Computed values

r2SCAN gives TaWCo3 (Cc) a D(E) averaged from about 0.2 eV below to about 0.2 eV above EF of 0.716 states/eV per atom.